DFT results

Q: What does r2SCAN give for tetragonal CaEuH2Br2 (P4mm, no. 99)?
A: The mean electron mass is 0.73 m_e.

Task: estimate the r²SCAN+rVV10 result for Ca4BiSbI2 (P2/m).
Answer: field gradient Vzz (Bi) 11.2 ×10²¹ V/m², field gradient's asymmetry (Bi) 0.13, quadrupole coupling size (Bi) 115 MHz, highest NQR line (Bi) 19.1 MHz, field gradient Vzz (Sb) 5.15 ×10²¹ V/m² and field gradient's asymmetry (Sb) 0.13

Task: estimate the r²SCAN+U+rVV10 result for Mo2OCl8 (C2/m).
Answer: electrons per atom (filled shells, Mo 4d) 3.9, band centre from the valence band top (filled shells, Mo 4d) -4.23 eV, electrons per atom (filled shells, O 2p) 4.5, band centre from the valence band top (filled shells, O 2p) -5.56 eV, electrons per atom (filled shells, Cl 3p) 5.3 and band centre from the valence band top (filled shells, Cl 3p) -2.72 eV

Q: What does r2SCAN give for tetragonal BaZn2GaAl (I-4m2, no. 119)?
A: The width of hyperbolic range is 0.00 eV and the mean interband ε2 from 800 to 2500 nm is 22.